Simulation summary

* gaseous AlCl, name: aluminium monochloride: r²SCAN-D4//ωB97X-D3(BJ) ionization energy (adiabatic) 8.97 eV
* non-crystalline InGaZnO4 formed by cooling at 270 kelvin per picosecond, H atom (neighbours In at 1.92 Å (which has 3 O), In at 1.93 Å (4 O); nearest O at 2.59 and 2.63 Å) at an O vacancy holding one H (charge 0; as H on metal; the missing O was bonded to 2 In and 1 Zn; nearest metals In at 1.8 Å, In at 2.0 Å, In at 2.6 Å, Ga at 3.2 Å and Ga at 3.3 Å): HSE06 on r²SCAN geometries (remark: a learned potential made the glass; this form is never the stable one in HSE06) integrated s spin density within the atom's PAW sphere 0.015 electrons
* a 2-atom Zn cluster on bare monoclinic HfO2(-111), lowest flat-lying form: r²SCAN+rVV10 minimum intra-cluster Zn-Zn bond length 2.48 Å, shortest distance to a surface O atom 2.04 Å, total Bader charge of the cluster 0.19 e, total Hirshfeld spin moment of the cluster 0.0 Bohr magnetons, adhesion energy of the cluster to the support, without cluster relaxation energy (positive = attractive) 1.26 eV
* m-phase HfO2 (P21/c) containing lanthanum at 12.5% and tantalum at 12.5% of all cations, stress-free, one quasi-random Hf24La4Ta4O64 cell: PBEsol (remark: not checked against measurements) mean electronic dielectric constant 5.11
* surface reaction Me-amd(ads) + N2H4(ads) → HMe-amd(ads) + NH2NH(ads) on Ru(10-11), HMe-amd: N,N'-dimethylacetamidine, Me-amd: N,N'-dimethylacetamidinate: optB88-vdW//rev-vdW-DF2 (remark: not checked against measurements) energy change of the surface reaction, each species adsorbed on its own -0.38 eV
* (0001) surface of fluorinated α-Al2O3, 15.3 bridging fluorine atoms per nm², with a further 0.7 HF per nm² adsorbed, removal of one surface atom as AlF3(g), 1.37 nm² cell: r²SCAN+rVV10 (remark: not checked against measurements; an upper bound) energy of removal at the most favourable site found, using surface ligands where any are needed 3.78 eV
* unimolecular decomposition of RuO2F(g) to RuOF(g) and O(g): r²SCAN-D4//ωB97X-D3(BJ) (remark: not checked against measurements; a ground state's spin is unsure) D_0 5.36 eV
* Br–Pb pair (neutral atoms, isolated), lowest electronic state found, classical scattering by the repulsive part of the potential, by centre-of-mass energy: scalar-relativistic PBE0 (remark: not checked against measurements) diffusion cross section at 100 eV 5.36 Å², diffusion cross section at 300 eV 3.43 Å², diffusion cross section at 1000 eV 1.95 Å², diffusion cross section at 3000 eV 1.06 Å²
* oxygen vacancy (V_O) in amorphous indium gallium zinc oxide with In:Ga:Zn = 3:1:2, 168-atom sample no. 2, Fermi level at the conduction band minimum, against ½O2: HSE06 (relaxed in HSE06) (remark: a learned potential made the glass; not checked against measurements) formation energy of the most stable site plus percolation barrier for migration, charge +2 2.99 eV
* Si dangling bond back-bonded to three Si atoms near the SiO2/Si(001) interface, 0.7 Å into the Si from interface 2, total charge +1, reaction: Si-H + H in a bond of the channel → bare Si + H2: HISS (remark: one path at one site in one model; an end point may not be fully relaxed; the reactants have a lower arrangement; the same calculation in HSE06 missed its lab check) forward energy barrier 0.81 eV, energy of the final state relative to the initial state 0.47 eV
* Ti–Kr pair (neutral atoms, isolated), lowest electronic state found, spin-unrestricted: scalar-relativistic ωB97M-V (remark: unlike r2SCAN's) number of excess majority-spin electrons at a distance of 2.2 Å 2, number of excess majority-spin electrons at a distance of 2.4 Å 2, number of excess majority-spin electrons at a distance of 2.6 Å 2, number of excess majority-spin electrons at a distance of 2.8 Å 2, number of excess majority-spin electrons at a distance of 3 Å 2
* alpha-quartz SiO2, V_Si center, net spin 0 μB at charge 0 and 1 μB at charge -1, in a metastable form at charge -1: DD-r²SCAN (remark: a lower electronic state was found; one charge is never the lowest (negative U); one vibration describes it poorly; such barriers missed their lab check, and real ones can be far lower) ΔEb for hole capture, q = -1 (classical, from potential energy curves along the configuration coordinate) 0.70 eV
* HCl surface species on a TaSi2(10-12) slab with silicon termination: rev-vdW-DF2 chlorine–hydrogen bond length in the adsorbate 1.31 Å
* SiMe3(NHSiMe3) adsorbed on Si(100)-(2×1), with one OH and one H on each dimer, and every OH on the same side of the row, coverage 0.85 per nm², intact: r²SCAN+rVV10 (remark: not checked against measurements) E_slab+ads − E_slab − E_ads,free -0.86 eV
* C (Fd-3m), As on C's site, charge +1, no free-carrier scattering, 1e20 defects/cm³, 300 K, relaxation-time approximation: HSE06 (partly with r²SCAN force constants) + T-matrix and Boltzmann transport (remark: the same calculation in r2SCAN missed its lab check on dopants that give free carriers; from a small supercell, whose images affect the defect strongly) upper cutoff frequency for 50% of the cumulative phonon thermal conductivity 6.0 THz, phonon mean free path at 50% cumulative thermal conductivity 610 nm
* AlN (F-43m), (111) lamella of four hexagonal-stacked layers, both faces together: PBEsol on r²SCAN geometries (remark: not checked against measurements) fault energy per unit area -300 mJ/m²